DFT results

La4InTe3 (I4/mmm), Zn substituting for In, 1 in 4 by PET-MAD-S 1.6 (machine-learned potential) -> energy of substitution 0.6 eV